Calculated properties

Q: What does scalar-relativistic CCSD(T) give for the Cr–Hf pair (neutral atoms, isolated) (lowest-lying state found, measured from the free-atom dissociation limit) (remark: not checked against measurements)?
A: The interaction energy (0.9 Å apart) is 203.8 eV.

Q: What does rev-vdW-DF2//r2SCAN+rVV10 give for atomic O adsorbed on fluorinated α-Al2O3(1-102), with 8.2 terminal F and 8.2 bridging F per nm² (surface coverage 0.82 /nm²) (remark: not checked against measurements; the gap nearly closes, so it's sensitive to the cell and method; the surface is metastable, as it has a lower form; a bond of the surface opens)?
A: The adsorption energy (negative if bound) is -1.14 eV and the adsorption energy (against half a free O2 molecule) is 1.94 eV.

Task: estimate the LDA result for ZrO<sub>2</sub> (polar orthorhombic, No. 29) doped with In and Ta on 12.5% and 12.5% of the cation sites respectively (0 GPa, Zr<sub>24</sub>In<sub>4</sub>Ta<sub>4</sub>O<sub>64</sub> quasirandom supercell, single configuration) (remark: not checked against measurements).
Answer: mean optical permittivity 5.54

Q: What does PBEsol at r2SCAN's lattice give for Si-site N in zinc-blende SiGe (an ordered alloy, charge 0, Td symmetry, atom: the defect's N, with 4 Ge as neighbours) (remark: the cell may be too small; may depend on the cell's size and k-points)?
A: The single-atom (Einstein) wavenumber (stiffest axis, with all other atoms held) is 361 cm-1.

Task: estimate the ωB97M-V//ωB97X-D3(BJ) result for gaseous OsO3F2 (name: difluorotrioxoosmium) (remark: spin-contaminated).
Answer: change in the cation's energy on relaxing from the neutral's geometry -1.01 eV

Task: estimate the r2SCAN+rVV10 result for HfCl4 adsorbed on AlN(10-10), with one OH on each top Al and one H on each top N (coverage 1.08 per nm², intact) (remark: the surface is metastable, as it has a lower form).
Answer: shortest bond from adsorbate Hf to surface O 2.23 Å, shortest hydrogen bond (N-H···Cl, from the surface's H to the acceptor) 2.53 Å and largest change in Hf-Cl bond length on adsorption 0.191 Å

Task: estimate the GGA-PBEsol result for lanthanum-doped wurtzite GaN (8.33% of cation sites) ((0001) film, biaxial strain ε = -1%, one Ga<sub>44</sub>La<sub>4</sub>N<sub>48</sub> quasirandom cell, no domain walls) (remark: not checked against measurements).
Answer: elastic constant C11 300 GPa, elastic constant C12 136 GPa, elastic constant C13 105 GPa, elastic constant C33 329 GPa and elastic constant C44 73 GPa

Task: estimate the r²SCAN result for oxygen vacancy in amorphous InGaZnO<sub>4</sub> (cooling rate 270 K/ps) (sample #6, 168 atoms) (remark: a learned potential made the glass; not checked against measurements).
Answer: long-range migration barrier from the deepest site (charge +2) 1.33 eV

Task: estimate the RPBE on r2SCAN geometries result for aluminum in place of an tantalum atom in amorphous Ni<sub>50</sub>Ta<sub>50</sub> (sample mean, one value per site) (remark: the same calculation in r2SCAN missed its lab check; a learned potential made the glass; only 2 sites gave a value; sites were chosen for an easy hop of the host's atom).
Answer: activation energy of the vacancy hop relative to Ta's own (barrier difference less binding) 0.06 eV

Q: What does ωB97M-V//ωB97X-D3(BJ) give for the gas-phase dissociative electron attachment e⁻ + SnMe3(acac) → SnMe3 + acac⁻ (acac: acetylacetonato) (remark: not checked against measurements)?
A: The thermochemical threshold energy at 0 K is 0.56 eV.

Task: estimate the rev-vdW-DF2//r2SCAN+rVV10 result for the reaction NH3(g) → N(surface) + 3/2 H2(g) on N adsorbed on clean Ge(100)-p(2×2) with tilted dimers, 1.6 atoms/nm² (simulation cell with a 1.28 nm² cross-section parallel to the surface) (remark: r2SCAN+rVV10 missed its lab check on metals; a rebuilt layer, which a real surface needn't reach).
Answer: mean reaction energy (from zero up to this coverage) 1.08 eV

Q: What does ωB97X-D3(BJ) give for gaseous Mg(OH)(OtBu) (name: (tert-butoxo)(hydroxo)magnesium)?
A: The Mg-O distance (center to ligand) is 1.762 Å and the O-Mg-O angle is 180 degrees.

Q: What does ωB97X-D3(BJ) give for an intermediate of the gas-phase ligand exchange Rh(CH2CHCHCH2)Cp + AlCl3 → Rh(CH2CHCHCH2)Cl + AlCpCl2 (singlet, with both the reactant and the product bonds)?
A: The entropy at 298 K and 1 bar relative to the separated reactants is -173.6 J/(mol K) and the total Hirshfeld charge on the first reactant's atoms is 0.28 e.

Task: estimate the HISS result for a Si dangling bond (backed by three Si) near the interface of HfO2 on Si(001) (0.6 Å into the Si from interface 1, the upper (001) face of Si against HfO2, total charge 0, reaction: Si• + H2 → Si-H + H) (remark: one path at one site in one model; the released atom ends up bonded, not free; the same calculation in HSE06 missed its lab check).
Answer: forward barrier 1.10 eV, reverse barrier 0.76 eV and reaction energy (final less initial state) 0.34 eV

Task: estimate the r2SCAN+rVV10 with HSE06 band edges result for H on P's site in zinc-blende InP (F-43m).
Answer: highest stable charge 2 e and lowest stable charge 0.00 e

Task: estimate the transition-state theory on r2SCAN+rVV10 result for the reaction Si-C + H2O → Si-OH + H-C of one molecule with one Si-C bond in amorphous hydrogenated silicon carbonitride (a-SiCN:H) containing 21 at.% hydrogen (Si<sub>46</sub>N<sub>32</sub>C<sub>26</sub>H<sub>28</sub> model) (Si–C scission at a site chosen as representative, 2.08 Å bond, target Si bound to 1 H, 1 N and 2 C, leaving-group C to 1 H and 3 Si at 93°, 120° and 138° to the cleaved bond) (remark: not checked against measurements; the glass is a bond-switching model; this glass's gap and easiest reactions may be those of defects; may be several orders of magnitude too high; no tunnelling or back reaction).
Answer: log10 of the rate constant in s⁻¹ (once the molecule is beside the bond, 25 °C) -7.2 and log10 of the rate per bond in s⁻¹ (in equilibrium with the gas at 1 bar, 25 °C) -19.9